DFT results

Calculations on the neutral gold vacancy (VAu) in AgAu$_{2}$Mg$_{4}$Rh [R-3m] (32-atom host supercell) with HSE06 yield a D(E) averaged from about 0.4 eV below to about 0.4 eV above E$_{F}$ of 0.291 states/eV per atom.
Calculations on La$_{4}$O$_{9}$Y$_{2}$ [P1] with r2SCAN yield a calculated largest eigenvalue gap in the neighborhood of the Fermi level of 4.280 eV and a calculated E$_{LUMO}$ − E$_{HOMO}$ of 4.280 eV.
Calculations on a (110) slab of magnesium tin nitride (MgSnN$_{2}$) [I-42d] (film 3.4 angstroms in thickness) with TPSS yield an E$_{vac}$ − E$_{VBM}$ of 5.31 eV.
Calculations on the (010) surface of NiGeP3 [Cc] (15.8 Å film) with r2SCAN+rVV10 yield a surface energy per unit area of 1.02 J/m^2.
Calculations on iodine on the tellurium site (ITe) (next to 1 Pd, 2 Pt and 1 Se) in PdPtSe$_{2}$Te$_{2}$ [Pc] (1 in every 8 substituted) with PET-OMAD-S (machine-learned potential) yield a ΔE$_{sub}$ of 0.39 eV.
Calculations on Al$_{12}$CoNi$_{3}$Ta$_{8}$ [R-3m] with EAM (force field) (remark: doubtful: it relaxed to a cell whose proportions differ from the given one's by over 8%) yield a cell volume per atom of 16.0 Å3/atom.
With GAM, we obtain for As substituting for Sn (site 2 of 6) in Sn3GeSi2 [Cm] (1 in 18) (remark: doubtful: it includes the strain energy of another functional's geometry) a ΔE$_{sub}$ of 0.44 eV.
Calculations on nitrogen on the oxygen site (NO) in GdO$_{2}$Rb [R-3m] (1 in every 14 substituted) with HSE06 yield a calculated E$_{LUMO}$ − E$_{HOMO}$ of 2.252 eV, a total spin moment per cell of 50 Bohr magnetons and a largest atomic spin magnetic moment of 6.947 Bohr magnetons.
With HSE06, we obtain for Fe$_{4}$NbPt$_{5}$ (110) [P4/mmm] (film 7.7 angstroms in thickness) (remark: doubtful: it includes the strain energy of another functional's geometry) a surface energy per unit area of 2.13 J/m^2.
Calculations on antimony on the scandium site (SbSc) in discandium carbide (Sc$_{2}$C) [P-3m1] (1 in every 18 substituted) with HSE06 yield a D(E) averaged from about 0.4 eV below to about 0.4 eV above E$_{F}$ of 0.513 states/eV per atom.
With HSE06, we obtain for a neutral zirconium-on-iridium antisite defect (ZrIr) in IrNZr$_{3}$ [Cmcm] (30-atom host supercell) a D(E) averaged from about 0.4 eV below to about 0.4 eV above E$_{F}$ of 0.440 states/eV per atom.
Calculations on AlBaGeZn$_{2}$ (100) [I4mm] (film 13.3 angstroms in thickness) with LDA (remark: doubtful: it includes the strain energy of another functional's geometry) yield a surface energy per unit area of 1.11 J/m^2.
With TM, we obtain for tin on the bismuth site (SnBi) in BiKLi$_{6}$O$_{6}$ [R-3m] (1 in every 4 substituted) (remark: doubtful: it includes the strain energy of another functional's geometry) a ΔE$_{sub}$ of -0.59 eV.
With r2SCAN, we obtain for Ga$_{4}$Ge$_{2}$In$_{3}$ [P-62m] a unit-cell edge length a of 7.158 angstrom, a cell parameter along the c axis of 4.327 angstrom, a calculated density of 6.647 g/cc, a mean nearest-neighbor separation of 2.794 angstrom and a shortest interatomic distance d$_{min}$ of 2.713 angstrom.
With HSE06, we obtain for Ga$_{2}$Ir$_{2}$Ta$_{2}$Zr [R-3m] a D(E) averaged from about 0.4 eV below to about 0.4 eV above E$_{F}$ of 0.228 states/eV per atom.
With r2SCAN+rVV10, we obtain for a sheet of SSe$_{3}$SnTa [Pm] (thickness of 4 layers) a D(E) averaged from about 0.2 eV below to about 0.2 eV above E$_{F}$ of 0.388 states/eV per atom.